At the DFT-r2SCAN level, a neutral Ba interstitial in BaInVF6 [P3m1] (27-atom cell, from the pure elements) shows an E_form of -1.67 eV.

According to DFT-r2SCAN, a neutral Sn self-interstitial (Sn_{i}) in La2Rh4CuSn3 [No. 115] (30-atom cell, from the pure elements) has an E_form of 0.05 eV.

At the DFT-PBEsol level, a neutral I-on-Mg antisite (I_{Mg}) (site 1 of 2) in Mg2AgO6I [No. 146] (40-atom cell, from the pure elements) shows an E_form of 6.88 eV.

According to MACE-MPA-0 (machine-learned potential), the neutral C vacancy (V_{C}) in Hf4NbC4 [No. 87] (36-atom cell, from the pure elements) has an E_form of 2.06 eV.

According to r2SCAN+SOC, the neutral Al vacancy (V_{Al}) (11-fold site) in BaPt4Al6 [No. 187] (33-atom cell, from the pure elements) (remark: doubtful: it includes the strain energy of another functional's geometry) has an E_form of 2.51 eV.

According to rMS-RPBEl, the neutral Ag vacancy (V_{Ag}) (site 2 of 2) in PdAuAg6 [No. 187] (24-atom cell, from the pure elements) (remark: doubtful: it includes the strain energy of another functional's geometry) has an E_form of 1.07 eV.

According to DFT-PBEsol, the neutral Cl vacancy (V_{Cl}) in a sheet of CoCl3 (32-atom cell, Cl-rich) has an E_form of 1.98 eV.

According to DFT-r2SCAN, the neutral In vacancy (Vac_{In}) in VNi6In [No. 123] (32-atom cell, from the pure elements) has an E_form of 2.46 eV.

At the DFT-PBEsol level, the neutral Si vacancy (V_{Si}) (site 2 of 2) in Cu2Si [No. 189] (27-atom cell, Si-rich) shows an E_form of -0.06 eV.

According to DFT (LDA), a neutral Cu interstitial defect (Cu_{i}) in CdTiTeO6 [No. 149] (27-atom cell, from the pure elements) (remark: doubtful: it includes the strain energy of another functional's geometry) has an E_form of 0.91 eV.

At the PET-OMat-S (machine-learned potential) level, a neutral P vacancy in CaCdPH [P63mc] (32-atom cell, from the pure elements) shows an E_form of 1.98 eV.

At the DFT-HSE06 level, the neutral Nb vacancy (V_{Nb}) (next to 12 Nb and 2 W) in Nb5W [No. 65] (24-atom cell, Nb-rich) (remark: doubtful: it includes the strain energy of another functional's geometry) shows an E_form of 3.72 eV.

According to DFT-HSE06, a neutral Au-on-Pd antisite (Au_{Pd}) in Pd2Au3In3 [No. 157] (24-atom cell, from the pure elements) (remark: doubtful: it includes the strain energy of another functional's geometry) has an E_form of 1.32 eV.

At the PET-OMat-S (machine-learned potential) level, the neutral Mg vacancy (V_{Mg}) (site 2 of 2) in Mg2HfSnO6 [No. 146] (40-atom cell, from the pure elements) shows an E_form of 8.17 eV.

According to r2SCAN+D3(BJ), a neutral Br-on-S antisite (Br_{S}) in LuSBr [No. 59] (24-atom cell, from the pure elements) has an E_form of 1.78 eV.

At the DFT-r2SCAN level, a neutral Rh-on-Nb antisite (Rh_{Nb}) in NbRh2Pt [No. 123] (32-atom cell, from the pure elements) shows an E_form of 2.96 eV.